monoclinic zirconium dioxide (P2_1/c), C on the O site (C_O), charge +2, spin 1, on the O site with 3 Zr at a mean 2.09 Å, about C1 symmetry, nucleus: Zr with 6 O at 2.09 to 2.26 Å and 1 C at 2.37 Å, 2.37 Å from the atom with the most spin / PBEsol on HSE06 geometries (remark: this charge is never the stable one; the ground state is unsure) / C_Q(⁹¹Zr) -34.5 MHz / spin density integrated over the atom's Voronoi cell 0.088 electrons